Computed values

α-Al$_{2}$O$_{3}$ (space group R$\bar{3}$c, rhombohedral), Cl–C defect pair ($\mathrm{Cl_{O}}$–$\mathrm{C_{Al}}$), charge 0, atom: Cl with 1 C at 2.01 Å and 3 Al at 2.18 to 2.37 Å, part of the defect / r2SCAN ΔSCF (remark: such values missed their lab check, which had only other elements) / Cl 2p XPS chemical shift vs. Cl on the O site (q = +1): -1.00 eV / Cl 2p initial-state CLS vs. Cl_O (q = +1): -0.45 eV / final-state component of the Cl 2p CLS (vs. Cl_O with q = +1): -0.55 eV